At the r2SCAN+rVV10 level, β-Si3N4(0001) with 6.0 OH and 6.0 NH per nm², after replacing 0.7 OH per nm² by Br (1.50 nm² cell) (remark: from a provisional projection; the starting surface has a lower form) shows an average ICOHP of the Br-Si bonds for added Br coordinated to 1 Si of -6.46 eV and an ICOBI_avg (Br–Si) for added Br with 1 Br–Si bonds of 0.84.